{"formula": "NaLi3Mg6W10N20", "sg": "Pmm2", "case": "(010) surface", "xc": "the study of adsorption in HSE06 (starting from r2SCAN's structures)", "adsorption energy of Cl by HSE06 [eV]": -1.29}
{"formula": "Mg2Zn", "sg": "P63/mmc", "case": "(0001) surface", "xc": "the study of adsorption in HSE06 (starting from r2SCAN's structures)", "adsorption energy of Cl by HSE06 [eV]": -1.68, "adsorption energy of OH by HSE06 [eV]": -1.50, "adsorption energy of Cl less that of OH by HSE06 [eV]": -0.17}